ordered GaTe$_{0.5}$Se$_{0.5}$ (P$\bar{6}$m2, no. 187), point defect As$_{Te}$, 1 in 8
functional: PET-OMat-S+D3(BJ) (machine-learned potential)
substitutional energy: 0.70 eV

Y5Co2Pt (Fmmm), Ni substituting for Co, 1 in 8
functional: HSE06 hybrid DFT
substitutional energy: -1.29 eV

Cu$_{2}$Al$_{3}$ (P$\bar{3}$m1, no. 164), point defect Hf$_{Cu}$, 1 in 12
functional: HSE06 hybrid DFT
remark: doubtful
substitutional energy: 1.60 eV

La$_{2}$Cu$_{2}$O$_{5}$ (Pbam, no. 55), point defect W$_{La}$, 1 in 8
functional: TM
remark: doubtful: it includes the strain energy of another functional's geometry
substitutional energy: 4.62 eV

W2TiMoSe8 (Pmm2), Bi substituting for Se (next to 1 Mo and 2 W), 1 in 16
functional: rVV10
substitutional energy: 2.12 eV

A15 Nb3Al (Pm-3n), W substituting for Al, 1 in 8
functional: r2SCAN meta-GGA
substitutional energy: 0.27 eV

L12 TaRh3 (Pm-3m), Cd substituting for Ta, 1 in 8
functional: r2SCAN+SOC
remark: doubtful
substitutional energy: 2.52 eV

InGa$_{2}$P$_{3}$ (P3m1, no. 156), point defect Si$_{Ga}$ (site 3 of 4), 1 in 12
functional: r2SCAN meta-GGA
substitutional energy: 1.68 eV

ordered Ga$_{0.5}$Al$_{0.5}$As$_{0.125}$Sb$_{0.875}$ (Cm, no. 8), point defect Mg$_{Al}$ (site 4 of 4), 1 in 12
functional: AM05
remark: doubtful: it includes the strain energy of another functional's geometry
substitutional energy: 0.19 eV

PtPd$_{4}$Bi (C2/m, no. 12), point defect Pb$_{Bi}$, 1 in 6
functional: MACE-MPA-0 (machine-learned potential)
substitutional energy: 0.06 eV

wolframite-type MgWO$_{4}$ (P2/c, no. 13), point defect Hf$_{W}$, 1 in 8
functional: r2SCAN+D3(BJ)
remark: doubtful: it includes the strain energy of another functional's geometry
substitutional energy: 1.42 eV

BaScAuTe3 (Cmcm), Se substituting for Te (3-fold site), 1 in 18
functional: r2SCAN meta-GGA
substitutional energy: -0.46 eV

ordered RbCuS$_{0.5}$Te$_{0.5}$ (Amm2, no. 38), point defect As$_{S}$, 1 in 6
functional: DFT (PBEsol)
substitutional energy: 2.23 eV

Ti2MnIr2NiAl2 (P-4m2), Pt substituting for Ir (site 1 of 2), 1 in 8
functional: optB88-vdW
remark: doubtful: it includes the strain energy of another functional's geometry
substitutional energy: 0.10 eV

Hf2Si (I4/mcm), Pb substituting for Hf, 1 in 16
functional: HSE06 hybrid DFT
remark: doubtful: it includes the strain energy of another functional's geometry
substitutional energy: 2.49 eV

HfGaAl$_{2}$ (I4/mmm, no. 139), point defect Cd$_{Al}$, 1 in 18
functional: HSE06 hybrid DFT
substitutional energy: 1.04 eV

V$_{3}$Mn$_{4}$Si (R$\bar{3}$m, no. 166), point defect Sn$_{Si}$, 1 in 4
functional: r2SCAN+rVV10
remark: doubtful: it includes the strain energy of another functional's geometry
substitutional energy: 2.49 eV

Al$_{6}$P$_{5}$Sb (P3m1, no. 156), point defect Si$_{P}$ (site 5 of 5), 1 in 15
functional: HSE06 hybrid DFT
substitutional energy: 2.04 eV

gamma-Nb4N3 (I4/mmm), Hf substituting for Nb (5-fold site), 1 in 20
functional: PET-MAD-S 1.6 (machine-learned potential)
substitutional energy: -1.31 eV

LuSi2NbO8 (I-4), Ge substituting for Si (site 2 of 2), 1 in 8
functional: DFT (PBEsol)
substitutional energy: 3.31 eV

CrNi7 (Fm-3m), Pd substituting for Ni (next to 12 Ni), 1 in 28
functional: r2SCAN meta-GGA
substitutional energy: 0.20 eV

Sc$_{2}$Rh$_{3}$Sn$_{2}$ (R3m, no. 160), point defect Si$_{Sn}$ (11-fold site), 1 in 8
functional: DFT (PBEsol)
substitutional energy: 0.18 eV

CdO (Fm$\bar{3}$m, no. 225), point defect Pb$_{Cd}$, 1 in 16
functional: DFT (PBEsol)
substitutional energy: 0.29 eV

Pb$_{3}$Cd$_{2}$S$_{5}$ (C2/m, no. 12), point defect Ga$_{Pb}$ (site 1 of 2), 1 in 9
functional: r2SCAN meta-GGA
substitutional energy: 1.08 eV